{"formula": "PdAl", "sg": "P213", "case": "+1.5% shear strain between [110] and [001]", "xc": "HSE", "mean density of states in a window of roughly ±0.2 eV centred on EF [states/eV per atom]": 0.209, "ΔE vs. the undeformed cell [meV atom⁻¹]": 0.818, "stress in shear [GPa]": 1.170}